DFT results

* Sc3GeTe2 in P-3m1: r2SCAN+rVV10 density 5.37 g/cm3, decomposition energy (negative if stable) 35 meV/atom, E_coh 4.87 eV atom⁻¹, Fermi-level density of states 0.39 per eV per atom
* AlNbBr8 in Cmcm: r2SCAN+rVV10 density 3.99 g/cm3, decomposition energy (negative if stable) 2 meV/atom, E_coh 3.34 eV atom⁻¹
* CeFeSi in P4/nmm: DFT (r2SCAN) density 6.58 g/cm3, decomposition energy (negative if stable) 24 meV/atom, E_coh 4.91 eV atom⁻¹, Fermi-level density of states 0.92 per eV per atom
* ZnSc4N3 in P63/mmc: DFT (r2SCAN) density 4.39 g/cm3, decomposition energy (negative if stable) 68 meV/atom, E_coh 5.66 eV atom⁻¹, Fermi-level density of states 0.38 per eV per atom
* C15 GdIr2: DFT (r2SCAN) density 16.62 g/cm3, decomposition energy (negative if stable) -169 meV/atom, E_coh 6.92 eV atom⁻¹, Fermi-level density of states 0.45 per eV per atom
* NaNi3O6 in C2/m: DFT (r2SCAN) density 4.27 g/cm3, decomposition energy (negative if stable) -11 meV/atom, E_coh 4.39 eV atom⁻¹
* Sr3CdO4 in Pm-3m: r2SCAN+rVV10 density 5.72 g/cm3, decomposition energy (negative if stable) 40 meV/atom, E_coh 4.89 eV atom⁻¹
* MoBe4Cd3Sn8P16 in I-4: r2SCANh density 4.48 g/cm3, decomposition energy (negative if stable) 111 meV/atom